Computed values

Calculations on SrIr<sub>3</sub>Ga<sub>2</sub> [P6/mmm, #191] with PET-OMAD-S (machine-learned potential) yield a formation energy of -0.5 eV/atom.

Calculations on AgCuNi<sub>2</sub>O<sub>4</sub> [P-6m2, #187] with optB86b-vdW (remark: doubtful: it includes the strain energy of another functional's geometry) yield a formation energy of -0.8 eV/atom.

Calculations on V<sub>6</sub>WGe [Pm-3, #200] with GAM yield a formation energy of -0.2 eV/atom.

With PET-OMat-S (machine-learned potential), we obtain for SrCoSi [P4/nmm, #129] a formation energy of -0.5 eV/atom.